Crystal, Space group, System, Method, Remark, Surface energy γ [J m⁻²]
InSeS, P21/c, (111) surface, r2SCAN+rVV10, perhaps lowered by a distortion, 0.42
LiGdHg10Se4S8(01-1), P1, -, r2SCAN+rVV10, -, 0.41
Ca7GeTe8F48(10-11), R3m, -, r2SCAN, -, 0.16
PdHfTi2S6(10-17), R-3, -, r2SCAN, -, 0.50
Ba2GeN2(001), P42/mbc, -, r2SCAN, -, 0.35
Ge3Se5(11-22), P-3m1, -, PBEsol, -, 0.32
WIr(100), Pmma, -, r2SCAN, -, 2.90
SmRu2Si2(001), I4/mmm, -, r2SCAN, -, 1.56
Zr4C2O(001), C2/m, -, r2SCAN, -, 1.76
La2Mn2Ni15(01-12), R-3m, -, r2SCAN, -, 1.84
Sr29La2O32(100), I4/mmm, -, r2SCAN, -, 0.62
Cu3Ga5As2Te6(111), I-43m, -, r2SCAN+rVV10, may be polar, 0.75